formula; symmetry; functional; result
orthorhombic CsEu2F8; Cmmm; r²SCAN; V/N 16 Å³ per atom
hexagonal Ac2Ni2I; P-6m2; r²SCAN+rVV10; "I 5p PDOS per atom integrated over occupied states 5.2; normalized first moment of the occupied I 5p projected density of states about EF -4.91 eV"
rhombohedral LaZr4Se8; R-3m; r²SCAN+rVV10; "mean atoms-in-molecules (AIM) basin volume for La 21.9 Å^3; mean atoms-in-molecules (AIM) basin volume for Zr 13.9 Å^3; mean atoms-in-molecules (AIM) basin volume for Se 33.5 Å^3"
monoclinic Eu4B4O11F2; C2/c; r²SCAN; "elastic tensor component C44 69.2 GPa; elastic tensor component C55 59.9 GPa; elastic tensor component C66 64.3 GPa; elastic tensor component C15 -19.6 GPa; elastic tensor component C25 -6.1 GPa; elastic tensor component C35 -7.9 GPa"